Sc3Te2S2 (space group R-3m) / r2SCAN / atomic volume 23.9 A^3/atom
Al4Ti2C5 (space group R-3m) / r²SCAN, quasi-harmonic to first order / average linear CTE at 300 K (r2SCAN) 7.2 10⁻⁶/K / linear thermal expansivity α averaged from 300 K to 1000 K using the r2SCAN meta-GGA 9.04 10⁻⁶/K / average Grüneisen parameter at 300 K (r2SCAN) 1.61 / r2SCAN thermal pressure coefficient at 300 K 4.19 MPa/K